DFT results

| crystal | symmetry | system | theory | result |
|---|---|---|---|---|
| ordered Hf0.5Ti0.5N | R-3m, #166 | isolated Ag solute atom | r2SCAN | silver heat of solution 2.84 eV; enthalpy of solution of Ag at saturation 2.84 eV; lattice volume change per dissolved silver atom 1.9 Å3 |
| Th3AsN3 | R-3, #148 | - | r2SCAN | calculated band gap 0.60 eV |
| AgZn2GaSe4 | I-42m | - | an optimally tuned hybrid with spin-orbit coupling | calculated band gap 2.24 eV |
| Nb2Cr2C3 | R-3m, #166 | - | r2SCAN+rVV10 | largest atomic magnetic moment 1.94 μB; magnetization 0.00 T; magnitude of the spin polarisation of the Fermi-level density of states 0.00 %; E(lowest non-FM order) − E(FM) -139 meV per magnetic atom |